Calculated properties

Crystal, Symmetry, Method, Result
Li₂CuO₂, Immm, PBEsol, energy width W of the d bands nearest the Fermi level 1.15 eV; t_max (frontier d bands) 0.080 eV; frontier d-level spread 0.00 eV
BaPdB2O5, C2, r2SCAN, magnetization M 0.00 Bohr magnetons per atom